{"compound": "cubic HfPtNiAl", "space_group": "F-43m, No. 216", "method": "DFT-r2SCAN", "density of electronic states g(E) within roughly 0.2 eV on either side of the Fermi level [states/eV per atom]": 0.590, "average electron speed at the Fermi level [10⁵ m/s]": 4.653, "Drude plasma energy ħω_p averaged over directions [eV]": 4.815, "ρ × λ (directional average) [10⁻¹⁶ Ω m²]": 10.50}
{"compound": "monoclinic ordered In₀.₅Al₀.₅Se", "space_group": "C2/c, No. 15", "method": "DFT-PBEsol", "mean atomic volume [Å3/atom]": 25.2}